Q: What does PBE give for NbV [Pm3̄m, no. 221] (remark: doubtful: it includes the strain energy of another functional's geometry)?
A: The energy of mixing from V and Nb in the Im-3m structure is 53.45 meV/atom.